Simulation summary

With r2SCAN+rVV10, we obtain for orthorhombic Sn$_{2}$Te$_{3}$ in Pnma a formation energy of -0.1 eV per atom.
With r2SCAN+rVV10, we obtain for monoclinic FrCl$_{4}$ in P2$_{1}$/c a formation energy of -1.1 eV per atom.
Calculations on tetragonal Ba$_{2}$AuGa$_{3}$Ge$_{4}$ in P$\bar{4}$m2 with r2SCAN meta-GGA yield a formation energy of -0.4 eV per atom.
With r2SCAN+rVV10, we obtain for triclinic C$_{16}$H$_{18}$O$_{6}$ in P$\bar{1}$ a formation energy of -0.3 eV per atom.
Calculations on monoclinic Ga$_{2}$SnI$_{8}$ in C2/m with r2SCAN+rVV10 yield a formation energy of -0.5 eV per atom.
With r2SCAN+rVV10, we obtain for orthorhombic BaHfSe$_{3}$ in C222$_{1}$ a formation energy of -1.9 eV per atom.
Calculations on monoclinic Sc$_{6}$AuAs$_{2}$Se$_{3}$ in C2/m with r2SCAN meta-GGA yield a formation energy of -1.6 eV per atom.
Calculations on cubic LuRu in Pm$\bar{3}$m with r2SCAN meta-GGA yield a formation energy of -0.4 eV per atom.
With r2SCAN meta-GGA, we obtain for tetragonal La$_{2}$YIn in I4/mmm a formation energy of -0.3 eV per atom.
With r2SCAN meta-GGA, we obtain for orthorhombic CaCuNpSe$_{3}$ in Cmcm a formation energy of -1.6 eV per atom.
Calculations on trigonal Ba$_{4}$SrMn$_{2}$O$_{9}$ in P321 with r2SCAN+U yield a formation energy of -2.7 eV per atom.
Calculations on DyTmH2Cl4 in P-6m2 with r2SCAN+rVV10 yield a formation energy of -2.1 eV per atom.
Calculations on Na3Sr2PaO6 in C2/m with r2SCAN meta-GGA yield a formation energy of -2.8 eV per atom.
Calculations on tetragonal Sc$_{3}$Te in P4/mmm with r2SCAN meta-GGA yield a formation energy of -0.6 eV per atom.
With r2SCAN meta-GGA, we obtain for orthorhombic BaGdAuS$_{3}$ in Cmcm a formation energy of -1.8 eV per atom.
With r2SCAN+rVV10, we obtain for (NH4)2C2O4·H2O in P21212 a formation energy of -0.9 eV per atom.